## BaNiPb2 [Cmcm], +1% strain applied along the [100] axis
HSE03 results
D(E) averaged from about 0.2 eV below to about 0.2 eV above E_F: 0.550 states/eV per atom
energy relative to the unstrained structure: 0.477 meV per atom
axial stress under uniaxial loading (tensile positive): 0.515 GPa

## Cs3In3As2 [R-3m], keeping the Cs3In3P2 lattice
r2SCAN results
remark: doubtful: the average over energy may be far from the value at the Fermi level itself, and can even change the other way
D(E) averaged from about 0.2 eV below to about 0.2 eV above E_F: 1.098 states/eV per atom

## MnFe [P6mm]
r2SCAN results
D(E) averaged from about 0.2 eV below to about 0.2 eV above E_F: 0.585 states/eV per atom
degree of spin polarisation around E_F: -42.71 %
largest atomic spin magnetic moment: 3.740 μB

## TiMoTaC3 [P3m1], -2% uniaxial strain along [0001]
HSE06 results
D(E) averaged from about 0.2 eV below to about 0.2 eV above E_F: 0.261 states/eV per atom